Simulation summary

At the r2SCAN meta-GGA level, LiScTaCoCu2Al3 (space group Pm) shows a DOS near EF (about ±0.2 eV) of 0.646 states/eV per atom.